Computed values

When F6GaHfIn [C2, no. 5] is calculated with r2SCAN meta-GGA, the average electronic dielectric constant is 2.75.